Computed values

With r2SCAN meta-GGA, we obtain for an O atom (bonded to 2 In and 1 Zn at 1.90 to 2.09 Å) in amorphous InGaZnO4 of low density (5.24 g/cm³) (defect-free, quenched sample 5) (remark: such values missed their lab check; a learned potential made the glass) a nuclear quadrupole coupling constant C_Q of ¹⁷O of 4.50 MHz and an electric-field-gradient (EFG) asymmetry η of 0.50.